First-principles data

Crystal, Symmetry, Case, Functional, Remark, Result
AlBAs2, Amm2, -, rVV10, -, direction-averaged hole mass m_h (harmonic mean) 0.714 m₀
orthorhombic WMoSe2Te2, Imm2, [001] axis strained uniaxially by +3%, DFT (PBE), -, direction-averaged hole mass m_h (harmonic mean) 1.021 m₀
rhombohedral Cs4BiTaCl12, R-3m, -1% (0001) biaxial strain, r2SCAN+D3(BJ)-ATM, -, direction-averaged hole mass m_h (harmonic mean) 2.546 m₀; strain energy per atom 0.491 meV per atom; mean in-plane stress (negative in compression) -0.251 GPa
rhombohedral Y2Ni2SiTe, R3m, -, DFT (LDA), -, direction-averaged hole mass m_h (harmonic mean) 0.396 m₀
Pb2TiSnO6, Amm2, -, DFT (r2SCAN), doubtful, direction-averaged hole mass m_h (harmonic mean) 0.668 m₀
rhombohedral zinc germanium dinitride (ZnGeN2), R-3m, -, PBE+D3(BJ), -, direction-averaged hole mass m_h (harmonic mean) 0.620 m₀; arithmetic mean of the Voigt and Reuss shear moduli 104.8 GPa; Young's modulus E in the Hill approximation 268.4 GPa; elastic constant C11 442.2 GPa; elastic constant C12 114.0 GPa
monoclinic SnGe3Se3Te, Pm, -, DFT (LDA), -, direction-averaged hole mass m_h (harmonic mean) 0.325 m₀
trigonal SnSSe, P-3m1, +0.5% (0001) biaxial strain, PBE+D3(BJ), doubtful, direction-averaged hole mass m_h (harmonic mean) 0.689 m₀